{"formula": "amorphous In-Ga-Zn oxide (In:Ga:Zn = 2:3:1)", "case": "O atom (of a hydroxyl; neighbours Ga at 1.91 Å (which has 5 O), In at 2.37 Å (6 O); H at 0.974 Å; 0.97 Å from the defect) at interstitial H (charge +1; as a hydroxyl; nearest metals Ga at 2.3 Å, Ga at 2.6 Å, In at 2.6 Å, In at 3.0 Å and Ga at 3.0 Å)", "xc": "LAK on r2SCAN geometries", "remark": "such values missed their lab check; a learned potential made the glass; the sign means little, as η is near 1", "NQCC C_Q for ¹⁷O [MHz]": 6.15, "asymmetry parameter of the nuclear quadrupole interaction": 0.97}
{"formula": "a-InGaO (In:Ga = 1:1)", "case": "O atom (bonded to 3 In and 1 Ga at 1.89 to 2.37 Å), defect-free, melt-quenched sample 8", "xc": "r2SCAN with semicore states", "remark": "such values missed their lab check; a learned potential made the glass", "NQCC C_Q for ¹⁷O [MHz]": -2.31}
{"formula": "a-InGaO (In:Ga = 1:2)", "case": "O atom (bonded to 1 In and 2 Ga; 2.42 Å from the defect) at interstitial H (charge +1; as a hydroxyl; nearest metals Ga at 2.5 Å, In at 2.6 Å, Ga at 2.7 Å, Ga at 2.8 Å and In at 3.2 Å)", "xc": "LAK on r2SCAN geometries", "remark": "such values missed their lab check; a learned potential made the glass", "NQCC C_Q for ¹⁷O [MHz]": 4.37}
{"formula": "a-GaZnO (Ga:Zn = 2:1)", "case": "O atom (bonded to 1 Ga and 3 Zn; 2.86 Å from the defect) at interstitial H (charge -1; as H on metal; nearest metals Zn at 1.6 Å, Ga at 1.8 Å, Ga at 2.9 Å, Zn at 3.1 Å and Zn at 3.2 Å)", "xc": "r²SCAN", "remark": "such values missed their lab check; a learned potential made the glass; usually not the lowest form at this charge", "NQCC C_Q for ¹⁷O [MHz]": -1.56, "asymmetry parameter of the nuclear quadrupole interaction": 0.05}
{"formula": "amorphous Ga-Zn oxide (Ga:Zn = 1:5)", "case": "O atom (of a hydroxyl; neighbours Zn at 2.01 Å (which has 4 O), Zn at 2.05 Å (4 O), Zn at 2.16 Å (4 O); H at 1.002 Å; 1.0 Å from the defect) at interstitial H (charge +1; as a hydroxyl; nearest metals Zn at 2.3 Å, Zn at 2.3 Å, Zn at 2.4 Å, Zn at 2.6 Å and Zn at 2.9 Å)", "xc": "LAK on r2SCAN geometries", "remark": "such values missed their lab check; a learned potential made the glass", "NQCC C_Q for ¹⁷O [MHz]": -4.31, "asymmetry parameter of the nuclear quadrupole interaction": 0.34}
{"formula": "amorphous 2:1:1 indium-gallium-zinc oxide", "case": "O atom (bonded to 2 In and 1 Ga; 2.84 Å from the defect) at an O vacancy with one H 2.1 Å away (charge -1; as H on metal; the missing O was bonded to 2 In and 1 Ga; the metals nearest to the vacant site are Ga at 1.5 Å, In at 1.7 Å, In at 2.3 Å, Ga at 3.8 Å and In at 3.9 Å)", "xc": "LAK on r2SCAN geometries", "remark": "such values missed their lab check; a learned potential made the glass; metals trap two of the electrons, and in HSE06 such forms are almost never as stable as charge +1", "NQCC C_Q for ¹⁷O [MHz]": 5.22}
{"formula": "amorphous 1:1:4 indium-gallium-zinc oxide", "case": "O atom (bonded to 1 Ga and 3 Zn; 3.09 Å from the defect) at an O vacancy holding two H (charge +2; as one H on metal and a hydroxyl; the missing O was bonded to 1 In, 1 Ga and 2 Zn; nearest metals Ga at 1.9 Å, Zn at 2.0 Å, In at 2.6 Å, Ga at 3.3 Å and Zn at 3.5 Å)", "xc": "r²SCAN", "remark": "such values missed their lab check; a learned potential made the glass; the structure isn't a minimum in HSE06", "NQCC C_Q for ¹⁷O [MHz]": 3.13, "asymmetry parameter of the nuclear quadrupole interaction": 0.59}
{"formula": "a-In2O3", "case": "O atom (bonded to 3 In; 2.27 Å from the defect) at interstitial H (charge -1; as a hydroxyl; nearest metals In at 2.5 Å, In at 2.7 Å, In at 2.9 Å, In at 2.9 Å and In at 3.1 Å)", "xc": "LAK on r2SCAN geometries", "remark": "such values missed their lab check; a learned potential made the glass; the structure isn't a minimum in HSE06; it may ionize in a larger cell; metals trap two of the electrons, and in HSE06 such forms are almost never as stable as charge +1", "NQCC C_Q for ¹⁷O [MHz]": 4.52}
{"formula": "a-InZnO (In:Zn = 1:5)", "case": "O atom (bonded to 2 In and 2 Zn; 3.99 Å from the defect) at interstitial H (charge -1; as H on metal; nearest metals In at 1.8 Å, Zn at 1.8 Å, Zn at 2.8 Å, Zn at 2.9 Å and Zn at 3.0 Å)", "xc": "HSE06 on r2SCAN geometries", "remark": "such values missed their lab check; a learned potential made the glass; usually not the lowest form at this charge", "NQCC C_Q for ¹⁷O [MHz]": -2.38}
{"formula": "amorphous 2:1:2 indium-gallium-zinc oxide", "case": "O atom (bonded to 2 In and 2 Zn at 2.05 to 2.16 Å), defect-free, melt-quenched sample 7", "xc": "r2SCAN with semicore states", "remark": "such values missed their lab check; a learned potential made the glass; the sign means little, as η is near 1", "NQCC C_Q for ¹⁷O [MHz]": -2.37}
{"formula": "amorphous In-Ga oxide (In:Ga = 1:5)", "case": "O atom (bonded to 3 Ga; 3.80 Å from the defect) at an O vacancy (charge 0; the missing O was bonded to 3 Ga; nearest metals Ga at 1.5 Å, Ga at 1.7 Å, Ga at 1.9 Å, Ga at 3.6 Å and Ga at 3.6 Å)", "xc": "r²SCAN", "remark": "such values missed their lab check; a learned potential made the glass", "NQCC C_Q for ¹⁷O [MHz]": 5.23, "asymmetry parameter of the nuclear quadrupole interaction": 0.45}
{"formula": "amorphous In-Ga oxide (In:Ga = 3:1)", "case": "O atom (bonded to 2 In and 1 Ga; to 3 In and 1 Ga without the defect; 2.75 Å from the defect) at an O vacancy holding one H (charge +1; as H on metal; the missing O was bonded to 3 In and 1 Ga; nearest metals In at 2.1 Å, In at 2.1 Å, Ga at 2.4 Å, In at 2.6 Å and In at 3.6 Å)", "xc": "r²SCAN", "remark": "such values missed their lab check; a learned potential made the glass", "NQCC C_Q for ¹⁷O [MHz]": 2.85, "asymmetry parameter of the nuclear quadrupole interaction": 0.68}
{"formula": "a-InGaO (In:Ga = 2:1)", "case": "O atom (bonded to 2 In and 1 Ga; 3.44 Å from the defect) at an O vacancy holding one H (charge +1; as H on metal; the missing O was bonded to 4 In; nearest metals In at 2.2 Å, In at 2.2 Å, In at 2.5 Å, In at 2.6 Å and Ga at 3.6 Å)", "xc": "r²SCAN", "remark": "such values missed their lab check; a learned potential made the glass", "NQCC C_Q for ¹⁷O [MHz]": 4.26, "asymmetry parameter of the nuclear quadrupole interaction": 0.69}
{"formula": "amorphous 3:1:2 indium-gallium-zinc oxide", "case": "O atom (bonded to 3 In; 3.82 Å from the defect) at an O vacancy with one H 4.0 Å away (charge -1; as H on metal; the missing O was bonded to 2 In and 2 Zn; the metals nearest to the vacant site are In at 1.3 Å, In at 1.7 Å, In at 2.8 Å, Zn at 3.8 Å and Ga at 3.8 Å)", "xc": "LAK on r2SCAN geometries", "remark": "such values missed their lab check; a learned potential made the glass; metals trap two of the electrons, and in HSE06 such forms are almost never as stable as charge +1", "NQCC C_Q for ¹⁷O [MHz]": 4.25}
{"formula": "a-InZnO (In:Zn = 5:1)", "case": "O atom (of a hydroxyl; neighbours In at 2.26 Å (which has 6 O), In at 2.38 Å (6 O), In at 2.46 Å (6 O); H at 0.970 Å; 0.97 Å from the defect) at interstitial H (charge -1; as a hydroxyl; nearest metals In at 2.5 Å, In at 2.5 Å, In at 2.6 Å, In at 2.9 Å and In at 2.9 Å)", "xc": "LAK on r2SCAN geometries", "remark": "such values missed their lab check; a learned potential made the glass; the structure isn't a minimum in HSE06; it may ionize in a larger cell; metals trap two of the electrons, and in HSE06 such forms are almost never as stable as charge +1; includes a lasting rearrangement of the glass", "NQCC C_Q for ¹⁷O [MHz]": -5.72, "asymmetry parameter of the nuclear quadrupole interaction": 0.29}
{"formula": "a-InZnO (In:Zn = 1:1)", "case": "O atom (bonded to 2 In and 2 Zn; 2.49 Å from the defect) at an O vacancy with one H 3.4 Å away (charge -1; as H on metal; the missing O was bonded to 3 In and 1 Zn; the metals nearest to the vacant site are Zn at 1.6 Å, In at 1.9 Å, In at 1.9 Å, In at 2.8 Å and In at 3.4 Å)", "xc": "HSE06 on r2SCAN geometries", "remark": "such values missed their lab check; a learned potential made the glass; it may ionize in a larger cell; metals trap two of the electrons, and in HSE06 such forms are almost never as stable as charge +1", "NQCC C_Q for ¹⁷O [MHz]": 3.68}
{"formula": "amorphous 3:2:1 indium-gallium-zinc oxide", "case": "O atom (bonded to 3 In at 2.03 to 2.12 Å), defect-free, melt-quenched sample 6", "xc": "LAK on r2SCAN geometries", "remark": "such values missed their lab check; a learned potential made the glass; the sign means little, as η is near 1", "NQCC C_Q for ¹⁷O [MHz]": -4.48}
{"formula": "a-Ga2O3", "case": "O atom (bonded to 3 Ga; 2.82 Å from the defect) at an O vacancy with one H 3.0 Å away (charge -1; as H on metal; the missing O was bonded to 3 Ga; the metals nearest to the vacant site are Ga at 1.5 Å, Ga at 1.8 Å, Ga at 2.3 Å, Ga at 3.2 Å and Ga at 3.5 Å)", "xc": "HSE06 on r2SCAN geometries", "remark": "such values missed their lab check; a learned potential made the glass; metals trap two of the electrons", "NQCC C_Q for ¹⁷O [MHz]": 6.01}
{"formula": "amorphous In-Ga-Zn oxide (In:Ga:Zn = 1:2:1)", "case": "O atom (bonded to 2 Ga and 1 Zn; 3.01 Å from the defect) at interstitial H (charge -1; as a hydroxyl; nearest metals Zn at 2.2 Å, Ga at 2.2 Å, In at 2.7 Å, Zn at 2.8 Å and Ga at 3.1 Å)", "xc": "HSE06 on r2SCAN geometries", "remark": "such values missed their lab check; a learned potential made the glass; metals trap two of the electrons, and in HSE06 such forms are almost never as stable as charge +1", "NQCC C_Q for ¹⁷O [MHz]": 3.26}
{"formula": "a-InZnO (In:Zn = 2:1)", "case": "O atom (neighbours In at 2.15 Å (which has 6 O), In at 2.17 Å (5 O), In at 2.28 Å (6 O), In at 2.37 Å (5 O); 2.5 Å from the defect) at an O vacancy (charge +2; the missing O was bonded to 3 In; nearest metals In at 2.3 Å, In at 2.7 Å, In at 2.8 Å, Zn at 2.9 Å and Zn at 3.0 Å)", "xc": "LAK on r2SCAN geometries", "remark": "such values missed their lab check; a learned potential made the glass; includes a lasting rearrangement of the glass", "NQCC C_Q for ¹⁷O [MHz]": 3.14, "asymmetry parameter of the nuclear quadrupole interaction": 0.68}
{"formula": "amorphous 1:1:2 indium-gallium-zinc oxide", "case": "O atom (bonded to 2 In and 1 Zn at 1.89 to 2.13 Å), defect-free, melt-quenched sample 8", "xc": "LAK on r2SCAN geometries", "remark": "such values missed their lab check; a learned potential made the glass", "NQCC C_Q for ¹⁷O [MHz]": 3.50}
{"formula": "a-InGaZnO4 (low density, 5.53 g/cc)", "case": "O atom (bonded to 3 In and 1 Zn; 3.99 Å from the defect) at an O vacancy with one H 4.3 Å away (charge +1; as H on metal; the missing O was bonded to 3 Ga and 1 Zn; the metals nearest to the vacant site are Ga at 2.1 Å, Zn at 2.2 Å, Ga at 2.4 Å, Ga at 2.5 Å and Ga at 3.1 Å)", "xc": "r²SCAN", "remark": "such values missed their lab check; a learned potential made the glass; the structure isn't a minimum in HSE06", "NQCC C_Q for ¹⁷O [MHz]": -2.66, "asymmetry parameter of the nuclear quadrupole interaction": 0.33}
{"formula": "a-GaZnO (Ga:Zn = 1:2)", "case": "O atom (neighbours Ga at 1.87 Å (which has 4 O), Zn at 1.89 Å (3 O), Zn at 1.92 Å (3 O); 2.69 Å from the defect) at an O vacancy holding one H (charge +1; as H on metal; the missing O was bonded to 1 Ga and 2 Zn; nearest metals Ga at 1.8 Å, Zn at 1.9 Å, Zn at 2.4 Å, Zn at 3.3 Å and Zn at 3.4 Å)", "xc": "LAK on r2SCAN geometries", "remark": "such values missed their lab check; a learned potential made the glass", "NQCC C_Q for ¹⁷O [MHz]": 5.11, "asymmetry parameter of the nuclear quadrupole interaction": 0.46}
{"formula": "a-GaZnO (Ga:Zn = 5:1)", "case": "O atom (bonded to 3 Ga and 1 Zn; to 2 Ga and 1 Zn without the defect; 2.65 Å from the defect) at an O vacancy (charge 0; the missing O was bonded to 3 Ga; nearest metals Ga at 1.3 Å, Ga at 1.4 Å, Ga at 3.0 Å, Ga at 3.2 Å and Ga at 3.5 Å)", "xc": "HSE06 on r2SCAN geometries", "remark": "such values missed their lab check; a learned potential made the glass; includes a lasting rearrangement of the glass", "NQCC C_Q for ¹⁷O [MHz]": 2.08}